Calculated properties

| Compound | Space group | Case | Theory | Result |
|---|---|---|---|---|
| SrTiSb2 | R-3m | (11-20) surface plane, 4.1 Å film | r2SCAN | E_surf 0.53 J/m² |
| InAlTe3 | P21/c | - | mBEEF | theoretical minimum direct band gap 1.196 eV |